Calculated properties

- PbCd2STe2 (P3m1), (11-20) surface, 7.0 Å film: r2SCAN meta-GGA electron affinity 3.5 eV
- Cs3H2F(001) (Immm), 6.5 Å film: DFT (PBEsol) electron affinity 1.0 eV
- Ag2GeS2Se(110) (Cmc21), 12.0 Å film: r2SCAN meta-GGA electron affinity 4.5 eV
- LaAuSn(110) (F-43m), 4.9 Å film: r2SCAN meta-GGA electron affinity 2.9 eV
- ZnSi2O5(001) (Cmcm), 14.6 Å film: DFT-LDA electron affinity 4.7 eV
- Sr3Co2O4Cl2, (101) slab, about 8 Å thick, with Fe for the outermost Co: HSE06 hybrid DFT (remark: doubtful) electron affinity 2.3 eV
- Ba2MgO3 (C2/c), (001) surface, 12.5 Å film: SG4 electron affinity 1.3 eV
- Cs2MoO2S2(001) (C2/c), 4.4 Å film: HSE06 hybrid DFT electron affinity 2.2 eV
- InAl3BAs5(11-20) (R3m), 7.9 Å film: TASK electron affinity 3.7 eV
- CsAlSe2(100) (C2/c), 10.6 Å film: PBEsol+D3 electron affinity 2.0 eV
- ordered ZnS0.25Te0.75(100) (I-42m), 8.8 Å film: r2SCAN meta-GGA electron affinity 3.7 eV
- CaSn2Br6 (C2/m), 2D form, 1 layer: HSE06 hybrid DFT electron affinity 3.7 eV